DFT results

| crystal | space group | method | electron band mass [mₑ] |
|---|---|---|---|
| SnGeSi10 | Cm | PBE | 0.27 |